amorphous SiO<sub>2</sub> surface with an OH density of 4.1 nm⁻², reaction O-[C3H9Si]* + Ru(EtCp)2 → O-Ru(EtCp)* + [C3H9Si]EtCp (Ru(EtCp)2 = bis(ethylcyclopentadienyl)ruthenium) at a full inhibitor layer of hexamethyldisilazane (bound by SiMe3(NHSiMe3) + H* → SiC3H9* + SiC3H11N; 2.8 per nm²), less one molecule per cell,, 1.45 nm² supercell by ωB97M-V//r2SCAN+rVV10 (remark: not checked against measurements; one patch of a glass that a learned potential made; the separated products may be too high; the slab has a lower form) => E(separated products) − E(separated reactants) 3.63 eV
reaction Mo(CH3NCH2)(N(CH3)2)* → Mo(N(CH3)2)* + CH3NCH2* on Si-terminated Mo3Si(110) by rev-vdW-DF2 (remark: this method puts whole depositions too far uphill) => ΔE of reaction with adsorbates at infinite separation 0.55 eV
decomposition of surface-bound CH<sub>2</sub>CO to surface-bound CH<sub>2</sub>C and oxygen adatom on W(110) by optB88-vdW//rev-vdW-DF2 (remark: not checked against measurements) => ΔE of reaction with adsorbates at infinite separation -1.60 eV
adsorbate reaction BCl* + H* ⟶ HCl* + B* on the (110) surface of molybdenum by RPBE//rev-vdW-DF2 (remark: not checked against measurements) => ΔE of reaction with adsorbates at infinite separation 1.83 eV
the reaction Ru(acac)2* → Ru(CH3C(O)CHC(CH2)O)(acac)* + H* on Ru(10-15), acac: acetylacetonate by rev-vdW-DF2 (remark: this method puts whole depositions too far uphill) => ΔE of reaction with adsorbates at infinite separation -0.70 eV
disordered RuO2 layer on Ru(0001), with 3.8 OH per nm² (a model of ruthenium's native oxide), reaction OH* + BuSH → SBu* + H2O (BuSH = butanethiol), 1.57 nm² cell by rev-vdW-DF2//r2SCAN+rVV10 (remark: not checked against measurements; its electronic state is in doubt; one patch of a glass that a learned potential made; other bonds change too) => E(separated products) − E(separated reactants) -0.72 eV, by-product desorption energy 1.03 eV
reaction Ir(acac)(CO)2* + H* → Ir(CO)2* + Hacac* on Ir(211), Hacac: acetylacetone (enol), acac: acetylacetonate by optB88-vdW//rev-vdW-DF2 (remark: this method puts whole depositions too far uphill) => ΔE of reaction with adsorbates at infinite separation -0.05 eV
Si(100)-(2×1), with one H on each dimer atom, etch step (*Si)SiCl3 + HCl(g) → *SiH + SiCl4(g) (HCl breaking the last Si-Si back bond; once the site has reacted with 2 HCl), 1.18 nm² cell by RPBE//r2SCAN+rVV10 (remark: not checked against measurements; other bonds change too) => energy of reaction between the separated reactants and the separated products -1.73 eV, reaction energy before product desorption, relative to the separated reactants 0.18 eV
the reaction CH3CH2CH3* → CH3CHCH3* + H* on Al-terminated Al3Ti(110) by RPBE//rev-vdW-DF2 (remark: not checked against measurements) => ΔE of reaction with adsorbates at infinite separation 0.88 eV
amorphous Al<sub>2</sub>O<sub>3</sub> surface with an OH density of 7.2 nm⁻², reaction O-H* + Hf(NMe2)4 → O-Hf(NMe2)3* + HNMe2 (Hf(NMe2)4 = tetrakis(dimethylamido)hafnium) at a full inhibitor layer of acetic acid (bound by AcOH + OH* → C2H3O2* + H2O; 5.4 per nm²), 1.11 nm² supercell by rev-vdW-DF2//r2SCAN+rVV10 (remark: not checked against measurements; a surface atom is drawn up, over an unknown barrier; one patch of a glass that a learned potential made; the reference layer relaxed to a lower form; the slab has a lower form) => ΔE<sub>r</sub> for forming the adsorbed products from the non-interacting reactants 0.78 eV, E(separated products) − E(separated reactants) 0.89 eV
elementary step CH<sub>2</sub>N(CH<sub>2</sub>)CHC* → CH<sub>2</sub>N(CH)CHC* + H* on the Ni-terminated (100) surface of δ-Ni<sub>2</sub>Si (axes b < a < c) by rev-vdW-DF2 (remark: not checked against measurements) => ΔE of reaction with adsorbates at infinite separation 0.55 eV
otherwise H-covered Si(001)-2×1, with its top three layers of Ge, reaction Cl* + H* → HCl(g) (recombinative desorption) with one atom from each of two neighbouring top atoms that aren't dimerised (GeH-Cl and GeH-H), 2.36 nm² surface cell by RPBE//r2SCAN+rVV10 (remark: not checked against measurements) => reaction energy including product desorption 0.02 eV, ΔE<sub>rxn</sub> (adsorbed products, before desorption) 0.10 eV, product desorption energy -0.08 eV
decomposition of surface-bound CH<sub>3</sub>N(C)CH<sub>3</sub> to surface-bound CH<sub>3</sub>N(C)CH<sub>2</sub> and hydrogen adatom on Co(0001) by r2SCAN+rVV10//rev-vdW-DF2 (remark: not checked against measurements) => ΔE of reaction with adsorbates at infinite separation 0.54 eV
*AlH(CH<sub>3</sub>)<sub>2</sub> → *Al(CH<sub>3</sub>)<sub>2</sub> + *H on RuAl(100) (Al-terminated) by optB88-vdW//rev-vdW-DF2 (remark: this method puts whole depositions too far uphill) => ΔE of reaction with adsorbates at infinite separation 0.81 eV
AlH<sub>2</sub>(CH<sub>3</sub>)* → AlH<sub>2</sub>* + CH<sub>3</sub>* on Al/Ni-terminated NiAl(110) by optB88-vdW//rev-vdW-DF2 (remark: this method puts whole depositions too far uphill) => ΔE of reaction with adsorbates at infinite separation 0.81 eV
the reaction SiI2CH3* → CH3* + SiI2* on Si-terminated hexagonal MoSi2(10-11) by RPBE//rev-vdW-DF2 (remark: not checked against measurements; the surface itself rearranges) => ΔE of reaction with adsorbates at infinite separation -0.44 eV
surface dissociation step CCCC(ad) → 2 C2(ad) on rhodium(211) by rev-vdW-DF2 (remark: not checked against measurements) => ΔE of reaction with adsorbates at infinite separation -0.71 eV
surface reaction CH<sub>3</sub>CN_ads → CH<sub>2</sub>CN_ads + H_ads on NiSi(111), Ni/Si termination by rev-vdW-DF2 (remark: not checked against measurements) => ΔE of reaction with adsorbates at infinite separation -0.12 eV
clean Pt(111), reaction Ru(tmm)(CO)3 → Ru(tmm)(CO)2* + CO* (Ru(tmm)(CO)3 = tricarbonyl(trimethylenemethane)ruthenium) at a full inhibitor layer of trimethoxy(propyl)silane (bound by Si(nPr)(OMe)3 → SiC6H15O3* + ½ H2; 1.8 per nm²), 1.67 nm² supercell by optB88-vdW//r2SCAN+rVV10 (remark: not checked against measurements; the inhibitors move aside, over an unknown barrier) => ΔE<sub>r</sub> for forming the adsorbed products from the non-interacting reactants -0.54 eV
dissociation step *CH<sub>3</sub>C → *CH<sub>3</sub> + *C on the Si-terminated (110) facet of Mo<sub>5</sub>Si<sub>3</sub> by RPBE//rev-vdW-DF2 (remark: not checked against measurements) => ΔE of reaction with adsorbates at infinite separation 0.99 eV
Cl loss from adsorbed Mo(OH)Cl to give Mo(OH)* and Cl* on β-Mo<sub>2</sub>N(001) with Mo/N termination by r2SCAN+rVV10//rev-vdW-DF2 (remark: this method puts whole depositions too far uphill) => ΔE of reaction with adsorbates at infinite separation 0.52 eV
N(CH<sub>3</sub>)<sub>2</sub>_ads → CH<sub>3</sub>NCH<sub>2</sub>_ads + H_ads on aluminum-terminated theta-phase CuAl<sub>2</sub>(001) by RPBE//rev-vdW-DF2 (remark: not checked against measurements) => ΔE of reaction with adsorbates at infinite separation -0.16 eV
otherwise hydrogen-terminated 4H-SiC(0001) surface with steps one bilayer high, reaction SiH3* → SiH2* + H* (decomposition of an adsorbed fragment; the group's H moves to a surface C atom that is two bonds from its site) at two neighbouring atoms of a step's edge (C-SiH3 and bare C), 2.62 nm² surface cell by r2SCAN+rVV10 (remark: not checked against measurements) => reaction energy ΔE -0.75 eV
Ir(CH<sub>2</sub>CHCH)(CO)<sub>3</sub>* → Ir(CO)<sub>3</sub>* + CH<sub>2</sub>CHCH* over the Si-terminated (011) facet of IrSi (b < a < c) by r2SCAN+rVV10//rev-vdW-DF2 (remark: this method puts whole depositions too far uphill) => ΔE of reaction with adsorbates at infinite separation -1.56 eV